[HSE06] Ba3SrCa4Sb4 (space group Amm2): ΔE_mix vs. I4/mmm SrCaSb and I4/mmm BaCaSb = 3.002 meV/atom